At the r²SCAN shifted to the HSE06 gap level, BiCuO2 (C2/m) shows a RI (long-wavelength limit) of 2.33, an electronic dielectric constant of 5.44, an index of refraction n for 589 nm light of 2.49, a long-wavelength birefringence of 0.136, a 589 nm birefringence of 0.167 and a direct-transition absorption onset at α = 1 × 10⁴ cm⁻¹ of 2.65 eV.
According to r2SCAN, Cu4MnSe4 (I-42m) has a shortest Cu–Se bond length of 2.40 Å and a shortest Mn–Se bond length of 2.47 Å.